{"compound": "CaO3", "space_group": "#41", "method": "r2SCAN+D3(BJ)-ATM", "formation enthalpy [eV atom⁻¹]": -1.58}
{"compound": "La2HfZrO7", "space_group": "#8", "method": "r2SCAN meta-GGA", "formation enthalpy [eV atom⁻¹]": -3.66}